Computed values

| crystal | symmetry | system | experiment | functional | remark | result |
|---|---|---|---|---|---|---|
| chalcopyrite AgInSe2 | I-42d | +1% equibiaxial strain in (110), other strain components zero | unstrained AgInSe2 (chalcopyrite, I-42d): band gap 1.24 eV (300 K) | HSE06 hybrid DFT | - | calculated energy gap 0.97 eV |
| cubic Xe | Im-3m | - | - | r²SCAN+D3(BJ) | - | volume per atom 62.7 A^3/atom |
| monoclinic Ca4HfPtO8 | P2/m | - | - | r2SCAN meta-GGA | - | median energy of optical excitations 8.183 eV |
| triclinic C28H12F4N4O2S2 | P-1 | at 3 GPa | - | DFT-LDA | doubtful: the gap is so narrow that the bands may be inverted | electron band mass 1.36 mₑ |